Calculated properties

unsupported 6-cation-layer (001) slab cleaved from ferroelectric o-HfO2 (Pca21), polar axis c, 1×2 cell, with 2 × (OH⁻ added on the positive face and H⁺ added on the negative face), doped with 1 Al for Hf and 1 F for O per 52 Å² cell, dopants in the outermost cation layer at the polarization's positive face
functional: r²SCAN on r²SCAN+rVV10 geometries
remark: the same calculation in r2SCAN+rVV10 missed its lab check
E(Al in the given layer) − E(Al at the film center): -1.269 eV per Al